Computed values

Formula  Case  Functional  Remark  Result
bare NiSi(010), in the setting Pnma, whose b is the shortest axis  surface Si atom (bonded to 4 Ni and Si, and to C of the adsorbate; 0.1 Å above the adsorbate-free surface's top heavy atom; one of 2 alike) beside intact adsorbed hexafluorobutadiene, coverage 0.89 per nm²  PBEsol ΔSCF on r²SCAN+rVV10 geometries  its lab check passed, but had no case like this; the thin slab distorts; the surface is metastable, as it has a lower form; at best metastable, as a reacted form is lower  core-level Si 2p3/2 binding energy (from the Fermi level, calibrated to one measured line) 99.47 eV; core-level Si 2p3/2 binding-energy shift (relative to the substrate's own line) -0.29 eV
hydroxylated α-cristobalite SiO2(101) (single silanols, 4.9 OH/nm²)  surface Si atom (bonded to 3 O, and to S of the adsorbate; 1.8 Å below the adsorbate-free surface's top heavy atom) beside the adsorbed product of the step OH* + EtSH → SEt* + H2O, surface coverage 0.61 nm⁻²  HSE06 ΔSCF on r²SCAN+rVV10 geometries  its lab check passed, but had no case like this; the product may have lower forms  core-level Si 2p3/2 binding energy (from the vacuum level of the adsorbate-free surface, calibrated to one measured line) 108.41 eV; core-level Si 2p3/2 binding-energy shift (relative to the substrate's own line) -0.28 eV
bare Si(100) slab with p(2×2) dimer buckling  Si atom (in C6H16NSi; bonded to 2 H and N, and to Si of the surface) of reacted SiH3(NiPr2) (split into C6H16NSi (on Si) and H (on Si)), surface coverage 0.85 nm⁻²  HSE06 ΔSCF on r²SCAN+rVV10 geometries  its lab check passed, but had no case like this; other products may be lower  core-level Si 2p3/2 binding energy (from the vacuum level of the adsorbate-free surface, calibrated to one measured line) 106.13 eV; core-level Si 2p3/2 binding-energy shift (relative to the substrate's own line) 1.84 eV
bare β-Si3N4(0001)  surface Si atom (bonded to 3 N, and to C of the adsorbate; 0.2 Å below the adsorbate-free surface's top heavy atom) beside intact adsorbed RuCp2, coverage 0.67 per nm²  PBEsol ΔSCF on r²SCAN+rVV10 geometries  its lab check passed, but had no case like this; the surface is metastable, as it has a lower form; partly dissociated, with a bond stretched by over 18%  core-level Si 2p3/2 binding energy (from the vacuum level of the adsorbate-free surface, calibrated to one measured line) 106.55 eV; core-level Si 2p3/2 binding-energy shift (relative to the substrate's own line) -0.18 eV
bare CoSi2(111), ending in a Si-Co-Si trilayer  surface Si atom (bonded to 3 Co and Si, and to N of the adsorbate; 0.3 Å above the adsorbate-free surface's top heavy atom; one of 2 alike) beside reacted Ta(NMe2)5 (split into C8H24N4Ta (on Co and Si) and C2H6N (on Si)), coverage 0.91 per nm²  RPBE ΔSCF on r²SCAN+rVV10 geometries  its lab check passed, but had no case like this; other products may be lower  core-level Si 2p3/2 binding energy (from the Fermi level, calibrated to one measured line) 99.55 eV; core-level Si 2p3/2 binding-energy shift (relative to the substrate's own line) 0.05 eV
Si0.5Ge0.5(100)-(2×1), with one H on each dimer atom  surface Si atom (bonded to H, Si and Ge, and to C of the adsorbate; level with the adsorbate-free surface's top heavy atom) beside reacted GaMe3 (split into C2H6Ga (on Ge) and CH3 (on Si)), coverage 0.82 per nm²  r²SCAN ΔSCF on r²SCAN+rVV10 geometries  its lab check passed, but had no case like this; one random arrangement of the alloy; other products may be lower  core-level Si 2p3/2 binding energy (from the vacuum level of the adsorbate-free surface, calibrated to one measured line) 104.42 eV; core-level Si 2p3/2 binding-energy shift (relative to the substrate's own line) 0.46 eV; initial-state part of the Si 2p3/2 shift (relative to the substrate's own line) -0.02 eV; final-state (screening) part of the Si 2p3/2 shift (relative to the substrate's own line) 0.48 eV
hydroxylated monoclinic HfO2(-111), with 2.3 terminal OH and 2.3 bridging OH per nm²  Si atom (bonded to H and 3 C) of intact adsorbed SiHMe3, coverage 0.76 per nm²  PBEsol ΔSCF on r²SCAN+rVV10 geometries  its lab check passed, but had no case like this  core-level Si 2p3/2 binding energy (from the vacuum level of the adsorbate-free surface, calibrated to one measured line) 105.72 eV
hydroxylated alpha-phase Al2O3 (0001) with 15.3 × 10¹⁴ bridging OH groups per cm²  Si atom (in C4H13N2Si; bonded to H and 2 N, and to O of the surface) of the adsorbed product of the step O-H* + SiH(NMe2)3 → O-SiH(NMe2)2* + HNMe2, surface coverage 0.73 nm⁻²  PBEsol ΔSCF on r²SCAN+rVV10 geometries  its lab check passed, but had no case like this; the product may have lower forms  core-level Si 2p3/2 binding energy (from the vacuum level of the adsorbate-free surface, calibrated to one measured line) 105.65 eV